First-principles data

| compound | system | theory | remark | result |
|---|---|---|---|---|
| trimethylsilylated amorphous SiO₂ (2.1 OSiMe3 nm⁻², 2.1 OH nm⁻²) | band of the symmetric C-H stretch of CH3 bonded to Si (9 modes per cell), 1.5 nm² cell | DFT-PBEsol | not checked against measurements; one small patch, and a learned potential made the glass; rough, from few k-points | infrared intensity per cell, sum of the two in-plane polarizations 9.1 km/mol |
| β-Si₃N₄(0001) functionalized with NH₂ at 6.0/nm² and NH at 6.0/nm² | band of the symmetric N-H stretch of hydrogen-bonded NH2 bonded to Si (one mode per cell) at the reacting site after the step N-H* + MoF6 → N-MoF5* + HF, 1.5 nm² cell | DFT-PBEsol | not checked against measurements; the product may have lower forms | infrared intensity I_⊥ (per cell, field perpendicular to the surface plane) 0.2 km/mol |
| Si(100)-(2×1):H with one H bonded to each Si of every dimer | band of the Si-H stretch of SiH bonded to three Si (one mode per cell) at the reacting site after the step Si-H* + HfBr4 → Si-HfBr3* + HBr, 1.2 nm² cell | rev-vdW-DF2 | not checked against measurements; the product may have lower forms | infrared intensity I_⊥ (per cell, field perpendicular to the surface plane) 6.7 km/mol |
| (101̄0) face of AlN whose topmost Al atoms each carry one NH₂ and whose topmost N atoms each carry one H | band of the scissor of NH2 bonded to Al and Hf (one mode per cell) at the reacting site after the step N-H* + Hf(NEtMe)4 → N-Hf(NEtMe)3* + HNEtMe, 0.9 nm² cell | DFT-PBEsol | not checked against measurements; the product may have lower forms | infrared intensity I_⊥ (per cell, field perpendicular to the surface plane) 0.1 km/mol |